DFT results

Formula & Case & Method & Result \\
\hline
reactant complex of the gas-phase ligand exchange SiH(CH3)2(N(CH3)2) + BH3 → SiH2(CH3)(N(CH3)2) + BH2CH3 & spin multiplicity 1 & ωB97X-D3(BJ) & ΔS with respect to the free reactants at 298 K and 1 bar -173.8 J/(mol K); additional inter-reactant N–B bond distance 1.64 Å; N-B Mayer bond order (extra bond between the reactants) 0.69; net charge of the first reactant fragment from Hirshfeld population analysis 0.39 e \\
the reactant complex of the gas-phase ligand exchange TiH3F + AlH3 → TiH4 + AlH2F & singlet & ωB97X-D3(BJ) & ΔS with respect to the free reactants at 298 K and 1 bar -123.2 J/(mol K); additional inter-reactant Ti–Al bond distance 2.75 Å; Ti-Al Mayer bond order (extra bond between the reactants) 0.43; additional inter-reactant H–Al bond distance 1.71 Å; H-Al Mayer bond order (extra bond between the reactants) 0.47; net charge of the first reactant fragment from Hirshfeld population analysis -0.02 e \\
prereaction complex for gas-phase formation of BBr2OCH2CH3 and HBr from BBr3 and CH3CH2OH by protonolysis & spin multiplicity 1 & ωB97X-D3(BJ) & ΔS with respect to the free reactants at 298 K and 1 bar -161.1 J/(mol K); net charge of the first reactant fragment from Hirshfeld population analysis -0.38 e \\
the reactant complex of the gas-phase protolysis Al(C2H5)F2 + HF → AlF3 + C2H6 & singlet & ωB97X-D3(BJ) & ΔS with respect to the free reactants at 298 K and 1 bar -126.0 J/(mol K); net charge of the first reactant fragment from Hirshfeld population analysis -0.19 e \\
intermediate species in the vapor-phase ligand exchange of ReCl5 with AlH(CH3)2 producing ReHCl4 and Al(CH3)2Cl & triplet, with both the old and the new bonds, off the path & ωB97X-D3(BJ) & ΔS with respect to the free reactants at 298 K and 1 bar -174.3 J/(mol K); additional inter-reactant Re–Al bond distance 2.97 Å; Re-Al Mayer bond order (extra bond between the reactants) 0.18; net charge of the first reactant fragment from Hirshfeld population analysis -0.03 e; spin density summed over the first reactant's atoms 1.98 \\
the product complex of the gas-phase protolysis Ir(acac)(CO)2 + CH3SH → Ir(CH3S)(CO)2 + Hacac & singlet; Hacac: acetylacetone (enol), acac: acetylacetonate & ωB97X-D3(BJ) & ΔS with respect to the free reactants at 298 K and 1 bar -152.8 J/(mol K); net charge of the first reactant fragment from Hirshfeld population analysis 0.07 e \\
precursor complex in the gas-phase ligand metathesis of TiH2I2 with AlH3 giving TiH3I and AlH2I & spin multiplicity 1 & ωB97X-D3(BJ) & ΔS with respect to the free reactants at 298 K and 1 bar -157.8 J/(mol K); additional inter-reactant Ti–Al bond distance 2.45 Å; Ti-Al Mayer bond order (extra bond between the reactants) 0.65; additional inter-reactant Ti–H bond distance 1.92 Å; Ti-H Mayer bond order (extra bond between the reactants) 0.35; additional inter-reactant H–Al bond distance 1.66 Å \\
precursor complex in the gas-phase ligand metathesis of Ga(CH3)F2 with Al(CH3)3 giving Ga(CH3)2F and Al(CH3)2F & spin multiplicity 1 & ωB97X-D3(BJ) & ΔS with respect to the free reactants at 298 K and 1 bar -187.5 J/(mol K); additional inter-reactant Ga–Al bond distance 2.51 Å; Ga-Al Mayer bond order (extra bond between the reactants) 0.25; additional inter-reactant C–Al bond distance 2.19 Å; C-Al Mayer bond order (extra bond between the reactants) 0.55; net charge of the first reactant fragment from Hirshfeld population analysis -0.12 e \\
prereaction complex for gas-phase formation of WO(NH2)2Cl2 and HCl from WO(NH2)Cl3 and NH3 by protonolysis & spin multiplicity 1 & ωB97X-D3(BJ) & ΔS with respect to the free reactants at 298 K and 1 bar -153.2 J/(mol K); net charge of the first reactant fragment from Hirshfeld population analysis -0.27 e \\
reactant-side complex (gas-phase insertion, HfI4 + SiF2 → Hf(SiF2I)I3) & spin multiplicity 1 & ωB97X-D3(BJ) & ΔS with respect to the free reactants at 298 K and 1 bar -144.4 J/(mol K); additional inter-reactant Hf–F bond distance 2.22 Å; Hf-F Mayer bond order (extra bond between the reactants) 0.32; net charge of the first reactant fragment from Hirshfeld population analysis 0.05 e \\
reactant complex of the gas-phase oxidative addition Ru(tmm)(CO)2 + Cl2 → Ru(tmm)Cl2(CO)2 & singlet; tmm: trimethylenemethane & ωB97X-D3(BJ) & ΔS with respect to the free reactants at 298 K and 1 bar -138.7 J/(mol K); net charge of the first reactant fragment from Hirshfeld population analysis -0.11 e \\
the reactant complex of the gas-phase ligand exchange BBr(CH3)2 + Al(CH3)3 → B(CH3)3 + Al(CH3)2Br & singlet & ωB97X-D3(BJ) & ΔS with respect to the free reactants at 298 K and 1 bar -159.1 J/(mol K); net charge of the first reactant fragment from Hirshfeld population analysis 0.22 e \\
reactant complex (RC) for Sb(N(CH3)2)3 + Cl → Sb(CH3NCH2)(N(CH3)2)2 + HCl, a gas-phase abstraction & doublet state & ωB97X-D3(BJ) & ΔS with respect to the free reactants at 298 K and 1 bar -99.5 J/(mol K); additional inter-reactant Sb–Cl bond distance 2.43 Å; Sb-Cl Mayer bond order (extra bond between the reactants) 0.88; net charge of the first reactant fragment from Hirshfeld population analysis 0.28 e; spin density summed over the first reactant's atoms 1.00 \\
an intermediate of the gas-phase oxidative addition IrCl3 + SiH2Cl2 → Ir(SiH2Cl)Cl4 & triplet, with both the old and the new bonds, off the path & ωB97X-D3(BJ) & ΔS with respect to the free reactants at 298 K and 1 bar -164.6 J/(mol K); additional inter-reactant Ir–H bond distance 1.84 Å; Ir-H Mayer bond order (extra bond between the reactants) 0.24; net charge of the first reactant fragment from Hirshfeld population analysis -0.28 e; spin density summed over the first reactant's atoms 1.80 \\
reactant complex of the gas-phase protolysis MoH2Cp2 + H2O2 → MoH(OOH)Cp2 + H2 & spin multiplicity 1 & ωB97X-D3(BJ) & ΔS with respect to the free reactants at 298 K and 1 bar -136.1 J/(mol K); net charge of the first reactant fragment from Hirshfeld population analysis 0.08 e \\
reactant complex of the gas-phase ligand exchange Cu(iPr-amd) + SiH2I2 → CuI + SiH2IN(C(CH3)(NCH(CH3)2))(CH(CH3)2) & singlet; iPr-amd: N,N'-diisopropylacetamidinate & ωB97X-D3(BJ) & ΔS with respect to the free reactants at 298 K and 1 bar -183.0 J/(mol K); additional inter-reactant Cu–Si bond distance 2.27 Å; Cu-Si Mayer bond order (extra bond between the reactants) 0.61; additional inter-reactant Cu–H bond distance 1.54 Å; Cu-H Mayer bond order (extra bond between the reactants) 0.44; net charge of the first reactant fragment from Hirshfeld population analysis 0.03 e \\
the reactant complex of the gas-phase ligand exchange Cu(P(CH3)3)Cp + AlCl3 → Cu(P(CH3)3)Cl + AlCpCl2 & singlet & ωB97X-D3(BJ) & ΔS with respect to the free reactants at 298 K and 1 bar -163.6 J/(mol K); net charge of the first reactant fragment from Hirshfeld population analysis 0.43 e \\
reactant complex of the gas-phase protolysis MoHCp2F + HF → MoCp2F2 + H2 & spin multiplicity 1 & ωB97X-D3(BJ) & ΔS with respect to the free reactants at 298 K and 1 bar -129.6 J/(mol K); additional inter-reactant F–H bond distance 1.47 Å; F-H Mayer bond order (extra bond between the reactants) 0.17; net charge of the first reactant fragment from Hirshfeld population analysis 0.18 e \\
product-side complex along the gas-phase abstraction path from Nb(CH3)3Cl2 + OH to Nb(CH2)(CH3)2Cl2 + H2O & doublet state & ωB97X-D3(BJ) & ΔS with respect to the free reactants at 298 K and 1 bar -128.0 J/(mol K); additional inter-reactant Nb–O bond distance 2.41 Å; Nb-O Mayer bond order (extra bond between the reactants) 0.30; net charge of the first reactant fragment from Hirshfeld population analysis 0.01 e; spin density summed over the first reactant's atoms 1.00 \\
precursor complex in the gas-phase ligand metathesis of ReF6 with AlH(CH3)2 giving ReHF5 and Al(CH3)2F & doublet state & ωB97X-D3(BJ) & ΔS with respect to the free reactants at 298 K and 1 bar -147.3 J/(mol K); net charge of the first reactant fragment from Hirshfeld population analysis 0.22 e; spin density summed over the first reactant's atoms 1.00 \\
the reactant complex of the gas-phase protolysis Ru(acac)3 + HCl → Ru(acac)2Cl + Hacac & doublet; Hacac: acetylacetone (enol), acac: acetylacetonate & ωB97X-D3(BJ) & ΔS with respect to the free reactants at 298 K and 1 bar -128.0 J/(mol K); net charge of the first reactant fragment from Hirshfeld population analysis 0.09 e; spin density summed over the first reactant's atoms 1.00 \\
product-complex minimum on the gas-phase potential energy surface for the protolysis IrF6 + CH3CH2OH → Ir(CH3CH2O)F5 + HF & on the quartet potential energy surface & ωB97X-D3(BJ) & ΔS with respect to the free reactants at 298 K and 1 bar -121.5 J/(mol K); net charge of the first reactant fragment from Hirshfeld population analysis -0.32 e; spin density summed over the first reactant's atoms 2.39 \\
precursor complex in the gas-phase ligand metathesis of IrF6 with Ga(CH3)3 giving Ir(CH3)F5 and Ga(CH3)2F & on the quartet potential energy surface & ωB97X-D3(BJ) & ΔS with respect to the free reactants at 298 K and 1 bar -121.5 J/(mol K); net charge of the first reactant fragment from Hirshfeld population analysis -0.49 e; spin density summed over the first reactant's atoms 2.01 \\
complex of Ru(CH3)2F3 with Al(CH3)2F formed when Ru(CH3)F4 and Al(CH3)3 exchange ligands in the gas phase & on the quartet potential energy surface & ωB97X-D3(BJ) & ΔS with respect to the free reactants at 298 K and 1 bar -154.2 J/(mol K); additional inter-reactant F–Al bond distance 1.68 Å; F-Al Mayer bond order (extra bond between the reactants) 0.93; net charge of the first reactant fragment from Hirshfeld population analysis -0.57 e; spin density summed over the first reactant's atoms 2.03 \\